First-principles data

crystal  case  functional  remark  result
Co/Si-terminated CoSi(100) with one Si atom in the outermost plane replaced by Ni  -  rev-vdW-DF2  magnetic, but relaxed without spin  Ni height above the topmost atoms of the clean surface -0.03 Å; Δr(Ni) relative to the lattice site 0.15 Å; Ni–Co NN distance 2.40 Å; Ni–Si NN distance 2.47 Å; QTAIM charge of Ni -0.09 e; largest shift in a host atom's position 0.13 Å
one nickel atom incorporated on the silicon sublattice in the outermost plane of the silicon-terminated (10-12) face of NbSi2  Ni relaxes off the site  rev-vdW-DF2  -  Ni height above the topmost atoms of the clean surface -1.12 Å; Δr(Ni) relative to the lattice site 1.16 Å; Ni–Si NN distance 2.16 Å; Ni–Nb NN distance 2.51 Å; QTAIM charge of Ni -1.05 e; largest shift in a host atom's position 0.37 Å
substitutional Ni atom in the top layer of Ru(10-10)  -  rev-vdW-DF2  -  Ni height above the topmost atoms of the clean surface -0.11 Å; Δr(Ni) relative to the lattice site 0.11 Å; Ni–Ru NN distance 2.55 Å; QTAIM charge of Ni -0.03 e; largest shift in a host atom's position 0.03 Å
Ni in place of one Si atom 3.5 Å below the Ni-terminated δ-Ni2Si(100) surface  axes b < a < c  rev-vdW-DF2  -  Ni height above the topmost atoms of the clean surface -3.80 Å; Δr(Ni) relative to the lattice site 0.29 Å; shortest distance from the Ni atom to another Ni atom 2.36 Å; Ni–Si NN distance 2.82 Å; QTAIM charge of Ni -0.05 e; largest shift in a host atom's position 0.27 Å